crystal & space group & case & theory & remark & result & experiment \\
\hline
MoAl & P4/mmm & - & SevenNet-0 (machine-learned potential) & without LO-TO splitting & maximum zone-center phonon frequency (no LO-TO splitting) 264 1/cm & - \\
MgCdHg2Se4 & I-42m & - & SOGGA11 & - & m$_{e}$* 0.14 m_e & - \\
ordered Cs$_{0.5}$Na$_{0.5}$ZnSb & P-3m1 & - & SevenNet-l3i5 (machine-learned potential) & - & atomic volume 31.3 Å3/atom & - \\
ordered AgGa$_{0.5}$Al$_{0.5}$O$_{2}$ & Pmma & - & DFT-r2SCAN & - & E$_{f}$ -1.80 eV atom⁻¹ & - \\
Mg2AsN3 & Cmc21 & - & PET-OMAD-S (machine-learned potential) & without LO-TO splitting & maximum zone-center phonon frequency (no LO-TO splitting) 812 1/cm & - \\
BaLu$_{2}$Se$_{4}$ & Fd-3m & - & r2SCAN+D3(BJ)-ATM & - & direction-averaged hole mass m$_{h}$ (harmonic mean) 0.812 m_e & - \\
Au$_{6}$LiAg & Cmmm & under uniaxial strain of +1.5% in the [010] direction, other dimensions fixed & DFT-HSE06 & - & calculated bandgap 0.00 eV & - \\
LiGaS$_{2}$ & I-42d & - & PET-OMat-S (machine-learned potential) & - & bulk elastic modulus 44 GPa & - \\
ordered Ca$_{2}$In$_{0.5}$Ga$_{2.5}$Si & Imm2 & - & PET-OMat-S (machine-learned potential) & - & E$_{f}$ -0.39 eV atom⁻¹ & - \\
beta-TeO$_{3}$ & - & uniaxial strain ∥ [0001]: +3% & DFT-r2SCAN & - & energy relative to the unstrained structure 7.113 meV atom⁻¹; uniaxial stress (tension positive) 6.765 GPa & - \\
ordered ZnGa$_{1.5}$Al$_{0.5}$O$_{4}$ & R-3m & ε$_{biax}$ = -1.5% in the (0001) plane & r2SCAN+D4 & - & mean high-frequency relative permittivity 3.658; long-wavelength index of refraction (isotropic average) 1.913; linear birefringence (e-ray index minus o-ray index) -0.003 & - \\
Rb$_{2}$PbF$_{2}$Cl$_{2}$ & I4/mmm & - & DFT-r2SCAN & - & direction-averaged hole mass m$_{h}$ (harmonic mean) 0.641 m_e & - \\
ZrRh$_{2}$Zn & Fm-3m & - & HSEsol+SOC & - & calculated bandgap 0.00 eV & - \\
ordered Ga$_{0.25}$Al$_{0.75}$As$_{0.25}$Sb$_{0.75}$ & R3m & uniaxial strain ∥ [1-100]: -1.5% & DFT-PBEsol & - & atomic volume 27.2 Å3/atom & - \\
ceria (CeO$_{2}$) & Fm-3m & under biaxial strain of +1.5% in the (111) plane, other dimensions fixed & LAK & - & energy relative to the unstrained structure 6.154 meV atom⁻¹; mean biaxial stress (tension positive) 5.442 GPa & - \\
SBr & Aea2 & P = 4 GPa & HSE06+D3 & without LO-TO splitting & maximum zone-center phonon frequency (no LO-TO splitting) 559 1/cm & - \\
RhAg2Ga & P4/mmm & - & AM05 & - & E$_{f}$ -0.16 eV atom⁻¹ & - \\
Be$_{3}$HgZn$_{2}$Te$_{6}$ & P3m1 & - & PET-OMat-S+D3(BJ) (machine-learned potential) & - & bulk elastic modulus 50 GPa & - \\
RbAuF6 & R-3m & - & CAM-B3LYP & - & calculated E$_{g}$ (direct) 8.002 eV; arithmetic mean of the Voigt and Reuss shear moduli 6.94 GPa; VRH Young's modulus 18.20 GPa; elastic modulus C$_{11}$ 29.96 GPa; elastic modulus C$_{12}$ 13.42 GPa; elastic modulus C$_{13}$ 6.99 GPa & - \\
Ag2ScGaSe4 & I-4 & - & DFT-PBEsol & - & calculated E$_{g}$ (direct) 1.407 eV & - \\
B2 CsI & - & P = 2 GPa & PET-OMAD-S (machine-learned potential) & - & bulk elastic modulus 22 GPa & CsI (Pm-3m) at ambient pressure: bulk modulus = 12.6 GPa \\
ZrSSe & P21/m & -1.5% biaxial strain in the (100) plane & QSGW & - & calculated E$_{g}$ (direct) 1.620 eV & - \\
BiSAt & P2$_{1}$/m & - & r2SCAN+D3(BJ) & - & min. At–1NN distance 3.303 Å; largest At–ligand distance in the first coordination shell 3.415 Å & - \\
L12 TiPt3 & Pm-3m & +1% uniaxial strain along [111] & DFT-r2SCAN & without LO-TO splitting & maximum zone-center phonon frequency (no LO-TO splitting) 174 1/cm & - \\
VW$_{2}$ & I4/mmm & - & HISS & - & electronic density of states near the Fermi level (within about 0.2 eV) 0.415 states/eV per atom; avg. Fermi velocity v$_{F}$ 7.220 10⁵ m/s & - \\
Cs2LiAg3F6 & C2 & - & DFT-HSE06 & - & calculated bandgap 3.23 eV & - \\
CaMg$_{2}$SeS$_{2}$ & Immm & - & SCAN+rVV10 & doubtful & m$_{e}$* 0.46 m_e & - \\
Ga$_{2}$Sb & P6$_{3}$/mmc & uniaxial strain ∥ [0001]: -1.2% & DFT-HSE06 & - & uniaxial stress (tension positive) -1.522 GPa & - \\
YScO$_{3}$ & Imma & P = 15 GPa & DFT-r2SCAN & - & calculated bandgap 4.48 eV & YScO3 (phase not stated): band gap = 5.8 eV (film, co-sputtered on Ge) \\
Sc$_{2}$BiGaO & P4/mmm & - & rMS-RPBEl & - & calculated bandgap 0.00 eV & - \\
MgCdZnO$_{3}$ & P-3m1 & - & DFT-r2SCAN & - & frequency of the lowest Γ-point optical mode (negative values denote imaginary frequencies) 60.02 1/cm; mean high-frequency relative permittivity 4.441; long-wavelength index of refraction (isotropic average) 2.107 & - \\
Cs$_{2}$AlVTe$_{4}$ & C2 & - & HSE12s & - & m$_{e}$* 1.57 m_e & - \\